Simulation summary

[DFT-r2SCAN] (10-15) twin–matrix interface in TaN (structure type WC): shortest N-N distance = 2.48 Å, shortest N-Ta distance = 2.08 Å, shortest Ta-Ta distance = 2.76 Å
[DFT-r2SCAN] Σ25 (430)[001] symmetric tilt grain boundary in rock-salt ZrN (remark: may depend on the cell's size): shortest N-N distance = 2.91 Å, shortest N-Zr distance = 2.11 Å, shortest Zr-Zr distance = 2.95 Å
[rev-vdW-DF2] rock-salt TiN [Fm-3m]: shortest N-N distance = 2.991 Å, shortest N-Ti distance = 2.115 Å, shortest Ti-Ti distance = 2.991 Å